Calculated properties

compound; case; functional; remark; result
the reaction SiH2Cl2* → SiH2Cl* + Cl* on Ni/Si-terminated NiSi(111) precovered with 6.9 Cl per nm²; 1.16 nm² cell; harmonic transition-state theory on optB88-vdW//rev-vdW-DF2; the same calculation in rev-vdW-DF2 missed its lab check on clean surfaces' barriers; "log10 k_f(200 °C) in s⁻¹ -4.3; log10 k_f(300 °C) in s⁻¹ -1.7; log10 k_f(400 °C) in s⁻¹ 0.2; log10(reaction probability per collision from the gas) at 300 °C, site blocking by the layer ignored -13.5"
reaction SiH2Cl2* → SiHCl2* + H* on Si-terminated tetragonal WSi2(112) precovered with 4.0 N(CH3)2 per nm²; 1.24 nm² cell; harmonic transition-state theory on optB88-vdW//rev-vdW-DF2; "the same calculation in rev-vdW-DF2 missed its lab check on clean surfaces' barriers; the barrier may be too high, as the path starts above the reactants' lowest state"; "log10 k_f(200 °C) in s⁻¹ 1.1; log10 k_f(300 °C) in s⁻¹ 2.9; log10 k_f(400 °C) in s⁻¹ 4.1; base-10 logarithm of the per-site reverse rate constant in s⁻¹ at 300 °C and unit coverages -1.0; log10(reaction probability per collision from the gas) at 300 °C, site blocking by the layer ignored -9.4"
SiCl3N(CH3)2* → N(CH3)2* + SiCl3* on the Si-terminated HfSi(210) surface (b < c < a); -; harmonic transition-state theory on rev-vdW-DF2; "this method missed its lab check on barriers; only an estimate, as no saddle converged; further bonds break past the saddle"; "log10 k_f(200 °C) in s⁻¹ 12.5; log10 k_f(300 °C) in s⁻¹ 12.5; log10 k_f(400 °C) in s⁻¹ 12.5; base-10 logarithm of the per-site reverse rate constant in s⁻¹ at 300 °C and unit coverages -0.8; reactive sticking coefficient at 300 °C (log10) 0.0"
reaction Mo(CH2CHCH2)Cp(CO)2* + O* → Mo(CH2CHCH2)(CO)2* + cyclo[CH(O)CHCHCHCH]* on Mo(110) precovered with 9.1 O per nm²; 1.75 nm² cell; harmonic transition-state theory on r²SCAN+rVV10//rev-vdW-DF2; "the same calculation in rev-vdW-DF2 missed its lab check on clean surfaces' barriers; the layer rearranges into a higher form than its reference, and a lower one may exist; the barrier may be too low, as DFT didn't follow the whole path; only an estimate, as no saddle converged; may be too fast, as any rise to the separated fragments isn't counted"; "log10 of the forward rate constant in site⁻¹ s⁻¹ at 200 °C and unit coverages -29.3; log10 of the forward rate constant in site⁻¹ s⁻¹ at 300 °C and unit coverages -21.7; log10 of the forward rate constant in site⁻¹ s⁻¹ at 400 °C and unit coverages -16.3"
reaction Ir(MeCp)(cod)* → Ir(cyclo[C(CH2)CHCHCHCH])(cod)* + H* on Ir(111) precovered with 3.7 NH per nm²; 1.61 nm² cell, cod: 1,5-cyclooctadiene; harmonic transition-state theory on optB88-vdW//rev-vdW-DF2; "the same calculation in rev-vdW-DF2 missed its lab check on clean surfaces' barriers; the layer has a lower arrangement that the search missed; the search may have missed a lower arrangement of the layer; may be too fast, as any rise to the separated fragments isn't counted"; "log10 k_f(200 °C) in s⁻¹ 0.0; log10 k_f(300 °C) in s⁻¹ 2.1; log10 k_f(400 °C) in s⁻¹ 3.7"
reaction Al(CH3)2Cl* → Al(CH3)2* + Cl* on Al-terminated γ-TiAl(110) precovered with 8.8 CH3 per nm²; 1.37 nm² cell; harmonic transition-state theory on rev-vdW-DF2; "this method missed its lab check on clean surfaces' barriers; the surface itself rearranges; the layer rearranges into a lower form than its reference; an adsorbed state may be short-lived; the layer has a lower arrangement that the search missed; the barrier may be too high, as the path starts above the reactants' lowest state; the saddle has no imaginary mode on a rigid slab; counts from the reactant's rearranged layer; the top may be too high, as its layer is in a higher form than the reactant's; the search may have missed a lower arrangement of the layer; may include a further rebuilding of the surface; the layer is metastable; may be too fast, as any rise to the separated fragments isn't counted"; "log10 k_f(200 °C) in s⁻¹ -0.5; log10 k_f(300 °C) in s⁻¹ 1.8; log10 k_f(400 °C) in s⁻¹ 3.5"
(CH3)2NNH2(ads) → CH3N(CH2)NH2(ads) + H(ads) on Ru(0001) at a PhEt precoverage of 1.3 nm⁻²; 1.59 nm² cell, PhEt: ethylbenzene; harmonic transition-state theory on optB88-vdW//rev-vdW-DF2; "the same calculation in rev-vdW-DF2 missed its lab check on clean surfaces' barriers; may be too fast, as any rise to the separated fragments isn't counted"; "log10 k_f(200 °C) in s⁻¹ 5.4; log10 k_f(300 °C) in s⁻¹ 6.6; log10 k_f(400 °C) in s⁻¹ 7.5"
reaction Rh(EtCp)(cod)* → Rh(EtCp)* + cod* on Rh(111) precovered with 10.2 H per nm²; 1.57 nm² cell, cod: 1,5-cyclooctadiene; harmonic transition-state theory on r²SCAN+rVV10//rev-vdW-DF2; "the same calculation in rev-vdW-DF2 missed its lab check on clean surfaces' barriers; DFT didn't follow the whole path; the slab's lower magnetic state isn't used; may be too fast, as any rise to the separated fragments isn't counted"; "log10 k_f(200 °C) in s⁻¹ -1.6; log10 k_f(300 °C) in s⁻¹ 1.1; log10 k_f(400 °C) in s⁻¹ 2.9"
reaction Al(N(CH3)2)3* → Al(N(CH3)2)2* + N(CH3)2* on Al/Ni-terminated NiAl(110) precovered with 1.2 iPr-dad per nm²; 1.64 nm² cell, iPr-dad: 1,4-diisopropyl-1,4-diazabutadiene; harmonic transition-state theory on rev-vdW-DF2; "this method missed its lab check on clean surfaces' barriers; may be too fast, as any rise to the separated fragments isn't counted"; "log10 k_f(200 °C) in s⁻¹ 3.4; log10 k_f(300 °C) in s⁻¹ 5.1; log10 k_f(400 °C) in s⁻¹ 6.3"
reaction Ta(NH3)Cp(CO)* → Ta(NH3)(Cp)* + CO* on N-terminated ε-TaN(10-11); -; harmonic transition-state theory on RPBE//rev-vdW-DF2; -; "log10 k_f(200 °C) in s⁻¹ 4.3; log10 k_f(300 °C) in s⁻¹ 5.8; log10 k_f(400 °C) in s⁻¹ 6.8; base-10 logarithm of the per-site reverse rate constant in s⁻¹ at 300 °C and unit coverages 13.1"
SiH2I2(a) → SiHI2(a) + H(a) on Si-terminated Mo3Si(110) predosed to a coverage of 17.0 O atoms/nm²; 1.35 nm² cell; harmonic transition-state theory on RPBE//rev-vdW-DF2; "the surface itself rearranges; the layer rearranges into a lower form than its reference; it may split as it lands; the layer has a lower arrangement that the search missed; the barrier may be too high, as the path starts above the reactants' lowest state; the saddle has no imaginary mode on a rigid slab; counts from the reactant's rearranged layer; the top may be too high, as its layer is in a higher form than the reactant's; the search may have missed a lower arrangement of the layer; may include a further rebuilding of the surface; the saddle is mainly another motion than the bond's breaking"; "log10 k_f(200 °C) in s⁻¹ -5.5; log10 k_f(300 °C) in s⁻¹ -2.5; log10 k_f(400 °C) in s⁻¹ -0.3"
the reaction SiH3Cl* → SiH3* + Cl* on Si-terminated CoSi2(111) precovered with 3.6 CO per nm²; 1.12 nm² cell; harmonic transition-state theory on rev-vdW-DF2; this method missed its lab check on clean surfaces' barriers; "log10 k_f(200 °C) in s⁻¹ 3.1; log10 k_f(300 °C) in s⁻¹ 4.6; log10 k_f(400 °C) in s⁻¹ 5.6; base-10 logarithm of the per-site reverse rate constant in s⁻¹ at 300 °C and unit coverages 1.8; log10(reaction probability per collision from the gas) at 300 °C, site blocking by the layer ignored -7.4"
reaction of adsorbed TiF4 with adsorbed SiH3 to adsorbed TiF3 and adsorbed SiH3F on Si/Ti-terminated C54-TiSi2(131) (axes a < b < c); -; harmonic transition-state theory on optB88-vdW//rev-vdW-DF2; the same calculation in rev-vdW-DF2 missed its lab check on barriers; "log10 of the forward rate constant in site⁻¹ s⁻¹ at 200 °C and unit coverages 1.7; log10 of the forward rate constant in site⁻¹ s⁻¹ at 300 °C and unit coverages 3.7; log10 of the forward rate constant in site⁻¹ s⁻¹ at 400 °C and unit coverages 5.2; base-10 logarithm of the per-site reverse rate constant in s⁻¹ at 300 °C and unit coverages 5.3"
Pt(C2H4)F5(a) → PtF5(a) + C2H4(a) on the platinum (111) surface; -; harmonic transition-state theory on RPBE//rev-vdW-DF2; -; "log10 k_f(200 °C) in s⁻¹ 1.1; log10 k_f(300 °C) in s⁻¹ 3.6; log10 k_f(400 °C) in s⁻¹ 5.3; base-10 logarithm of the per-site reverse rate constant in s⁻¹ at 300 °C and unit coverages 3.9"
SiH2I2* → SiH2I* + I*, Co/Si-terminated CoSi(100), 2.6 acac nm⁻² precoverage; 1.56 nm² cell, acac: acetylacetonate; harmonic transition-state theory on optB88-vdW//rev-vdW-DF2; "the same calculation in rev-vdW-DF2 missed its lab check on clean surfaces' barriers; it may split as it lands"; "log10 k_f(200 °C) in s⁻¹ 10.6; log10 k_f(300 °C) in s⁻¹ 11.0; log10 k_f(400 °C) in s⁻¹ 11.2"
Ni(NO)* → Ni* + NO* on the Al-terminated (10-11) surface of Ni2Al3; -; harmonic transition-state theory on RPBE//rev-vdW-DF2; a ligand is bound by another atom than usual; "log10 k_f(200 °C) in s⁻¹ 9.7; log10 k_f(300 °C) in s⁻¹ 10.3; log10 k_f(400 °C) in s⁻¹ 10.7"
the reaction Cu(hfac)(cod)* → Cu(CF3C(O)CC(CF3)O)(cod)* + H* on Al-terminated θ-CuAl2(001) precovered with 13.7 H per nm²; 1.83 nm² cell, cod: 1,5-cyclooctadiene, hfac: hexafluoroacetylacetonate; harmonic transition-state theory on rev-vdW-DF2; "this method missed its lab check on clean surfaces' barriers; the surface itself rearranges; the layer rearranges into a higher form than its reference, and a lower one may exist; an adsorbed state may be short-lived; it may split as it lands; may include a further rebuilding of the surface; may be too fast, as any rise to the separated fragments isn't counted"; "log10 k_f(200 °C) in s⁻¹ -17.4; log10 k_f(300 °C) in s⁻¹ -12.2; log10 k_f(400 °C) in s⁻¹ -8.5"
SiF2I(ads) → SiF2(ads) + I(ads) on tetragonal MoSi2(110) (Mo/Si termination); -; harmonic transition-state theory on r²SCAN+rVV10//rev-vdW-DF2; "the same calculation in rev-vdW-DF2 missed its lab check on barriers; no saddle, and the path may rise further"; "log10 k_f(200 °C) in s⁻¹ 11.5; log10 k_f(300 °C) in s⁻¹ 11.9; log10 k_f(400 °C) in s⁻¹ 12.1; base-10 logarithm of the per-site reverse rate constant in s⁻¹ at 300 °C and unit coverages 13.1"
dissociation of adsorbed Hf(NH3)F4 into adsorbed Hf(NH3)F3 and F on the Hf/N-terminated HfN(100) surface; -; harmonic transition-state theory on r²SCAN+rVV10//rev-vdW-DF2; the same calculation in rev-vdW-DF2 missed its lab check on barriers; "log10 k_f(200 °C) in s⁻¹ -1.6; log10 k_f(300 °C) in s⁻¹ 0.6; log10 k_f(400 °C) in s⁻¹ 2.2; base-10 logarithm of the per-site reverse rate constant in s⁻¹ at 300 °C and unit coverages 5.6"
reaction ZrCpCl2* + Al(CH3)2Cl2* → Zr(CH3)CpCl2* + Al(CH3)Cl2* on Al-terminated D023-ZrAl3(110); -; harmonic transition-state theory on rev-vdW-DF2; this method missed its lab check on barriers; "log10 of the forward rate constant in site⁻¹ s⁻¹ at 200 °C and unit coverages -5.7; log10 of the forward rate constant in site⁻¹ s⁻¹ at 300 °C and unit coverages -2.6; log10 of the forward rate constant in site⁻¹ s⁻¹ at 400 °C and unit coverages -0.4; base-10 logarithm of the per-site reverse rate constant in s⁻¹ at 300 °C and unit coverages -1.1"
reaction Cu(CF3C(O)CC(CF3)O)(cod)* → Cu(cod)* + CF3C(O)CC(CF3)O* on Cu(111); cod: 1,5-cyclooctadiene; harmonic transition-state theory on optB88-vdW//rev-vdW-DF2; "the same calculation in rev-vdW-DF2 missed its lab check on barriers; no saddle, as the path falls straight to the products"; "log10 k_f(200 °C) in s⁻¹ 12.2; log10 k_f(300 °C) in s⁻¹ 12.2; log10 k_f(400 °C) in s⁻¹ 12.1"
dissociation of adsorbed SiH3Cl into SiH2Cl* and H* on Si-terminated NiSi2(111) bearing 5.2 CH2CHCH2 per nm²; 1.15 nm² cell; harmonic transition-state theory on RPBE//rev-vdW-DF2; "the surface itself rearranges; the layer has a lower arrangement that the search missed; the layer rearranges into a higher form than its reference, and a lower one may exist; the search may have missed a lower arrangement of the layer; the reactant is unbound in this method, so this means little"; "log10 k_f(200 °C) in s⁻¹ -12.2; log10 k_f(300 °C) in s⁻¹ -8.1; log10 k_f(400 °C) in s⁻¹ -5.3"
SiF(CH3)3(a) → SiF(CH3)2(a) + CH3(a) on the tungsten (110) surface; -; harmonic transition-state theory on RPBE//rev-vdW-DF2; "a lower path, on which other bonds change too, may exist; only an estimate, as no saddle converged; the reactant is unbound in this method, so this means little"; "log10 k_f(200 °C) in s⁻¹ -5.4; log10 k_f(300 °C) in s⁻¹ -2.4; log10 k_f(400 °C) in s⁻¹ -0.4"
Si2H6* → 2 SiH3* on Si-terminated TaSi2(10-12) with 11.8 nm⁻² of preadsorbed Si; 1.53 nm² cell; harmonic transition-state theory on RPBE//rev-vdW-DF2; the reactant is unbound in this method, so this means little; "log10 k_f(200 °C) in s⁻¹ -1.2; log10 k_f(300 °C) in s⁻¹ 1.1; log10 k_f(400 °C) in s⁻¹ 2.6"